{"compound": "AgScSe2", "space_group": "R-3m", "method": "r²SCAN", "bulk modulus [GPa]": 68}
{"compound": "SnO", "space_group": "P213", "method": "r2SCAN+rVV10", "mass per unit volume [g/cm³]": 6.33, "formation energy with respect to competing phases [meV atom⁻¹]": 153, "cohesion energy [eV per atom]": 4.47, "experiment": "SnO (P4/nmm): density 6.3 g/cm³, cohesive energy 833 kJ/mol, or 4.32 eV per atom (heats of formation)"}